Calculated properties

Within r²SCAN, In12Ga2Sn5 (space group C2/m, No. 12) is found to have a nearest neighbours (Ga–Ga) of 2.69 Å, a nearest neighbours (In–Ga) of 2.83 Å, a nearest neighbours (Ga–Sn) of 2.95 Å, a nearest neighbours (In–Sn) of 2.95 Å and a nearest neighbours (In–In) of 3.04 Å.